Simulation summary

r2SCAN+rVV10//rev-vdW-DF2 run on CCHCHCHC adsorbed on Ru(10-15) (remark: the same calculation in rev-vdW-DF2 missed its lab check) finished: formation energy (against CH4(g) and H2(g)) = 3.89 eV